First-principles data

MACE-MPA-0 (machine-learned potential) gives Ti5AlMo3Ni3 (Cmm2) (remark: doubtful: the cell and its end members may not have kept one structure) an energy of mixing from Ti2MoNi and Al2MoNi in the P4/mmm structure of -4.997 meV/atom.